Calculated properties

Within PW6B95-D3(BJ)//ωB97X-D3(BJ), the reactant complex of the gas-phase abstraction SiH(N(CH3)2)3 + OH → SiH(N(CH2)(CH3))(N(CH3)2)2 + H2O (doublet) (remark: not checked against measurements) is found to have an enthalpy at 298 K relative to the separated reactants of -35.3 kJ/mol. Within ωB97M-V//ωB97X-D3(BJ), the reactant complex of the gas-phase insertion SiCl(CH3)3 + GeH2 → CH3GeH2SiCl(CH3)CH3 (singlet) (remark: not checked against measurements) is found to have an enthalpy at 298 K relative to the separated reactants of -41.4 kJ/mol. Within PBE0-D3(BJ)//ωB97X-D3(BJ), the encounter complex in the gas-phase protolytic reaction of Mo(NH₂)Cl₃ with NH₃ yielding Mo(NH₂)₂Cl₂ and HCl (triplet spin state) (remark: not checked against measurements) is found to have an enthalpy at 298 K relative to the separated reactants of -117.9 kJ/mol. the reactant complex of the gas-phase ligand exchange Co(acac)2 + AlH(CH3)2 → CoH(acac) + Al(acac)(CH3)2 (quartet; acac: acetylacetonate) was studied in r2SCAN-D4//ωB97X-D3(BJ) (remark: not checked against measurements), where its enthalpy at 298 K relative to the separated reactants equals -97.6 kJ/mol. the gas-phase adduct of CoCl₂ with Si₂H₆ preceding the silylation step that forms Co(SiH₃)Cl and SiH₃Cl (2S + 1 = 4) was studied in PW6B95-D3(BJ)//ωB97X-D3(BJ) (remark: not checked against measurements), where its enthalpy at 298 K relative to the separated reactants equals -44.2 kJ/mol. the post-reaction complex of the ligand exchange HfH₂Cl₂ + SiH₄ → HfH₃Cl + SiH₃Cl in the gas phase (calculated as a singlet) was studied in PBE0-D3(BJ)//ωB97X-D3(BJ) (remark: not checked against measurements), where its enthalpy at 298 K relative to the separated reactants equals 87.5 kJ/mol. the reactant complex (RC) for the ligand-exchange reaction MoHCl₃ + BH₃ → MoH₂Cl₂ + BH₂Cl in the gas phase (triplet spin state) was studied in r2SCAN-D4//ωB97X-D3(BJ) (remark: not checked against measurements), where its enthalpy at 298 K relative to the separated reactants equals -125.5 kJ/mol. Within PBE0-D3(BJ)//ωB97X-D3(BJ), the reactant complex of the gas-phase ligand exchange Rh(EtCp)(cod) + Al(CH3)3 → Rh(CH3)(cod) + Al(EtCp)(CH3)2 (singlet; cod: 1,5-cyclooctadiene) (remark: not checked against measurements) is found to have an enthalpy at 298 K relative to the separated reactants of -42.7 kJ/mol. the reactant complex (RC) for the ligand-exchange reaction GaH(CH₃)₂ + BH₃ → GaH₂(CH₃) + BH₂CH₃ in the gas phase (calculated as a singlet) was studied in PBE0-D3(BJ)//ωB97X-D3(BJ) (remark: not checked against measurements), where its enthalpy at 298 K relative to the separated reactants equals -163.1 kJ/mol. Within PBE0-D3(BJ)//ωB97X-D3(BJ), an intermediate of the gas-phase ligand exchange Ru(EtCp)(dmpd) + AlCl3 → Ru(dmpd)Cl + Al(EtCp)Cl2 (singlet, with both the old and the new bonds; dmpd: 2,4-dimethylpentadienyl) (remark: not checked against measurements) is found to have an enthalpy at 298 K relative to the separated reactants of -3.2 kJ/mol. the product complex of the gas-phase ligand exchange MoO2F2 + TiCl4 → MoO2ClF + TiCl3F (singlet) was studied in r2SCAN-D4//ωB97X-D3(BJ) (remark: not checked against measurements), where its enthalpy at 298 K relative to the separated reactants equals -41.1 kJ/mol. Within PW6B95-D3(BJ)//ωB97X-D3(BJ), the post-reaction complex of the gas-phase protolysis AlHCl₂ + H₂ → AlH₂Cl + HCl (calculated as a singlet) (remark: not checked against measurements) is found to have an enthalpy at 298 K relative to the separated reactants of 117.3 kJ/mol.